Computed values

Task: estimate the HSE06 ΔSCF on r2SCAN geometries result for Al on Zr's site next to Y on Hf's site in HfZrO4 (space group Pc) (polar orthorhombic phase, Hf and Zr in alternate (001) planes, charge 0, atom: Y with 8 O at 2.18 to 3.01 Å, part of the defect) (remark: such values missed their lab check, which had only other elements).
Answer: Y 3d core-level binding energy shift relative to substitutional Y on the Hf site in charge state -1 0.37 eV

Q: What does r2SCAN ΔSCF give for Y replacing Zr neighboring P replacing Si in tetragonal ZrSiO4 (space group I41/amd) (charge 0, atom: Y with 8 O at 2.22 to 2.44 Å, part of the defect) (remark: such values missed their lab check, which had only other elements)?
A: The Y 3d core-level binding energy shift relative to substitutional Y on the Zr site in charge state -1 is 0.45 eV, the Y 3d initial-state CLS vs. Y_Zr (q = -1) is 0.43 eV and the final-state contribution to the Y 3d core-level shift relative to Y on the Zr site in charge state -1 is 0.02 eV.

Task: estimate the PBEsol ΔSCF on r2SCAN geometries result for F on O's site next to Y on Ge's site in alpha-quartz GeO2 (space group P3121) (charge 0, atom: Y with 3 O at 2.07 to 2.08 Å and 1 F at 2.21 Å, part of the defect) (remark: such values missed their lab check, which had only other elements).
Answer: Y 3d core-level binding energy shift relative to substitutional Y on the Ge site in charge state -1 1.28 eV